When the (001) surface of Ta3Co5B2 in P4/mbm (ending in 5 Co over Ta3B2) is calculated with r²SCAN, the work function is 4.54 eV.
We ran r²SCAN on the (111) surface of GdAg2In in Fm-3m (ending in half a plane of In over Ag) and found that its work function is 4.36 eV.